DFT results

Calculations on MgIn2SnN4 [Pmn2_1, orthorhombic] with r2SCAN+rVV10 yield a B0 of 139 GPa.